First-principles data

When CrIrSe in No. 63 (same cell size and shape as CrIrTe) is calculated with r2SCAN+D3(BJ), the mean distance to the nearest neighbour is 2.449 Å and the mean distance from the Se site to its 4 nearest neighbours is 2.552 Å.
When Ga7P5As2 in R3m (on the lattice of In7P5As2) is calculated with r2SCAN meta-GGA, the mean distance to the nearest neighbour is 2.559 Å and the mean distance from the Ga site to its 4 nearest neighbours is 2.583 Å.